{"formula": "rhombohedral PbLa2I2", "sg": "R-3m", "case": "+1% biaxial strain in the (001) plane", "xc": "HSE06+D3", "unit cell dimension a [Å]": 4.700, "cell parameter along the c axis [Å]": 32.48, "ρ [g/cc]": 5.924, "average distance from each atom to its closest neighbor [Å]": 3.274, "distance from lanthanum to the closest atom in its first coordination shell [Å]": 3.243, "maximum first-shell La–neighbour separation r_max [Å]": 3.323}